DFT results

Formula, Space group, Case, Method, Result
trigonal As2CuLuMg, "P3m1, no. 156", -, PET-MAD-S 1.6 (machine-learned potential), GH 44.54 GPa; modulus of elasticity (Hill average) 109.2 GPa; elastic stiffness constant C11 149.7 GPa; elastic stiffness constant C12 42.56 GPa; elastic stiffness constant C13 35.04 GPa; elastic stiffness constant C33 91.14 GPa
monoclinic Al2In3PSb4, "Cm, no. 8", -, PET-OMat-S+D3(BJ) (machine-learned potential), "GH 23.66 GPa; modulus of elasticity (Hill average) 61.23 GPa; Poisson's ratio from the Hill-averaged bulk and shear moduli 0.294; Vickers hardness predicted by an empirical model 3.572 GPa; speed of sound (longitudinal, polycrystalline) 4.009 km s⁻¹; transverse elastic wave velocity in the polycrystal 2.165 km s⁻¹"
tetragonal calcium thioaluminate, "I422, no. 97", -, MACE-MPA-0 (machine-learned potential), GH 16.83 GPa; modulus of elasticity (Hill average) 44.19 GPa; elastic stiffness constant C11 44.99 GPa; elastic stiffness constant C12 39.38 GPa; elastic stiffness constant C13 18.68 GPa; elastic stiffness constant C33 124.9 GPa
ScSiS3, P-31m, -, PET-OMAD-S+D3(BJ) (machine-learned potential), GH 24.13 GPa; modulus of elasticity (Hill average) 60.13 GPa; elastic stiffness constant C11 123.3 GPa; elastic stiffness constant C12 30.23 GPa; elastic stiffness constant C13 12.35 GPa; elastic stiffness constant C33 45.40 GPa
orthorhombic BiCFN2, "Cmcm, no. 63", -, GGA-PBEsol, "GH 41.03 GPa; modulus of elasticity (Hill average) 104.2 GPa; Poisson's ratio from the Hill-averaged bulk and shear moduli 0.270; speed of sound (longitudinal, polycrystalline) 4.297 km s⁻¹; transverse elastic wave velocity in the polycrystal 2.411 km s⁻¹"
hexagonal HSSc, "P-6m2, no. 187", -, PET-OMAD-S (machine-learned potential), GH 87.64 GPa; modulus of elasticity (Hill average) 201.6 GPa; elastic stiffness constant C11 213.6 GPa; elastic stiffness constant C12 45.56 GPa; elastic stiffness constant C13 31.73 GPa; elastic stiffness constant C33 218.9 GPa
trigonal AlAsInP, "P3m1, no. 156", -, GGA-PBEsol, GH 33.60 GPa; modulus of elasticity (Hill average) 86.63 GPa; elastic stiffness constant C11 115.9 GPa; elastic stiffness constant C12 48.35 GPa; elastic stiffness constant C13 36.97 GPa
rhombohedral tristrontium dibismuthide, "R-3, no. 148", -, GGA-PBEsol, GH 17.14 GPa; modulus of elasticity (Hill average) 42.91 GPa; elastic stiffness constant C11 56.91 GPa; elastic stiffness constant C12 22.44 GPa; elastic stiffness constant C13 14.86 GPa; elastic stiffness constant C33 44.47 GPa
Zr2Sn3S6Se4, P3m1, -, PET-OMat-S+D3(BJ) (machine-learned potential), GH 23.25 GPa; modulus of elasticity (Hill average) 58.24 GPa; elastic stiffness constant C11 124.7 GPa; elastic stiffness constant C12 34.33 GPa; elastic stiffness constant C13 16.07 GPa; elastic stiffness constant C33 37.05 GPa
HfAgSi2, P4/nmm, on the lattice of HfCuSi2, HISS, GH 108.0 GPa; modulus of elasticity (Hill average) 274.3 GPa; elastic stiffness constant C11 325.8 GPa; elastic stiffness constant C12 192.4 GPa; elastic stiffness constant C13 126.9 GPa; elastic stiffness constant C33 268.6 GPa
orthorhombic B4CoFe4Pd3, "Amm2, no. 38", -, PET-OMat-S (machine-learned potential), "GH 55.56 GPa; modulus of elasticity (Hill average) 152.6 GPa; Poisson's ratio from the Hill-averaged bulk and shear moduli 0.374; speed of sound (longitudinal, polycrystalline) 5.640 km s⁻¹; transverse elastic wave velocity in the polycrystal 2.533 km s⁻¹; Debye characteristic temperature from elastic data 390.9 K"
rhombohedral GaInN7Sc5, "R3m, no. 160", -, PET-OMat-S (machine-learned potential), GH 119.0 GPa; modulus of elasticity (Hill average) 295.5 GPa; elastic stiffness constant C11 369.9 GPa; elastic stiffness constant C12 117.5 GPa; elastic stiffness constant C13 87.94 GPa; elastic stiffness constant C33 386.0 GPa